Computed values

## cubic Sc2O3 [Ia-3], Zr on Sc's site next to a vacancy of O, charge +1, on the Sc site with 6 O at 2.08 to 2.16 Å, atom: Sc with 5 O at 2.06 to 2.14 Å, 2.1 Å from the defect
r²SCAN ΔSCF results
remark: such values missed their lab check, which had only other elements
core-level Sc 2p binding-energy shift (relative to the same site in the perfect crystal): -0.51 eV
core-level Sc 2p binding-energy shift (relative to the mean over Sc's sites in the perfect crystal): -0.54 eV
initial-state part of the Sc 2p shift (relative to the same site in the perfect crystal): 0.21 eV
final-state (screening) part of the Sc 2p shift (relative to the same site in the perfect crystal): -0.72 eV

## 4H-SiC, defect pair of B on the Si site and Sc on the Si site (B_Si–Sc_Si), 4H polytype, charge 0, on the Si site with 4 C at 1.88 to 1.89 Å, atom: Sc with 5 C at 2.11 to 2.90 Å, part of the defect
HSE06 ΔSCF on r²SCAN geometries results
remark: such values missed their lab check, which had only other elements
core-level Sc 2p binding-energy shift (relative to Sc on Si's site at charge -1): 1.37 eV